Bi<sub>12</sub>HfO<sub>20</sub> (I23); r²SCAN, harmonic; r2SCAN wavenumber of the lowest Γ-point optical phonon (negative when imaginary): 42 cm-1; highest zone-centre mode frequency from r²SCAN, neglecting LO–TO splitting: 696 cm-1; ω<sub>min</sub> at cell-doubling q-points (r2SCAN, negative if imaginary): 28 cm-1; largest-magnitude imaginary frequency in the r2SCAN phonon spectrum (shown as negative, 0 if none): 0 cm-1; max. phonon freq. (r2SCAN): 696 cm-1; mode-averaged phonon frequency ω<sub>avg</sub> from the r2SCAN meta-GGA: 259 cm-1
K4Ta2Se9 (P-1); r²SCAN, harmonic; r2SCAN wavenumber of the lowest Γ-point optical phonon (negative when imaginary): 21 cm-1; highest zone-centre mode frequency from r²SCAN, neglecting LO–TO splitting: 274 cm-1; ω<sub>min</sub> at cell-doubling q-points (r2SCAN, negative if imaginary): 13 cm-1; largest-magnitude imaginary frequency in the r2SCAN phonon spectrum (shown as negative, 0 if none): 0 cm-1; max. phonon freq. (r2SCAN): 284 cm-1; mode-averaged phonon frequency ω<sub>avg</sub> from the r2SCAN meta-GGA: 123 cm-1
Ta<sub>8</sub>N<sub>13</sub> (C2/m); r²SCAN, harmonic; r2SCAN wavenumber of the lowest Γ-point optical phonon (negative when imaginary): -77 cm-1; highest zone-centre mode frequency from r²SCAN, neglecting LO–TO splitting: 876 cm-1; ω<sub>min</sub> at cell-doubling q-points (r2SCAN, negative if imaginary): -88 cm-1; largest-magnitude imaginary frequency in the r2SCAN phonon spectrum (shown as negative, 0 if none): -88 cm-1; max. phonon freq. (r2SCAN): 919 cm-1
BaZr<sub>4</sub>N<sub>6</sub> (P2/m); r²SCAN, harmonic; r2SCAN wavenumber of the lowest Γ-point optical phonon (negative when imaginary): 57 cm-1; highest zone-centre mode frequency from r²SCAN, neglecting LO–TO splitting: 665 cm-1; ω<sub>min</sub> at cell-doubling q-points (r2SCAN, negative if imaginary): -28 cm-1; largest-magnitude imaginary frequency in the r2SCAN phonon spectrum (shown as negative, 0 if none): -28 cm-1; max. phonon freq. (r2SCAN): 696 cm-1